With HSE06 hybrid DFT, we obtain for a Cr atom occupying an Al lattice site (Cr_Al) in AlSb a minimum Cr–Sb interatomic distance in charge state +1 of 2.69 Å, a displacement of Cr from the lattice site in charge state +1 of 0.12 Å, a minimum Cr–Sb interatomic distance in charge state 0 of 2.67 Å, a displacement of Cr from the lattice site in charge state 0 of 0.06 Å, a minimum Cr–Sb interatomic distance in charge state -1 of 2.68 Å and a displacement of Cr from the lattice site in charge state -1 of 0.01 Å.

With HSE06 hybrid DFT, we obtain for a Cr atom occupying a Ga lattice site (Cr_Ga) in GaSb a minimum Cr–Sb interatomic distance in charge state 0 of 2.65 Å, a displacement of Cr from the lattice site in charge state 0 of 0.02 Å, a minimum Cr–Sb interatomic distance in charge state -1 of 2.65 Å, a displacement of Cr from the lattice site in charge state -1 of 0.03 Å, a minimum Cr–Sb interatomic distance in charge state -2 of 2.62 Å and a displacement of Cr from the lattice site in charge state -2 of 0.11 Å.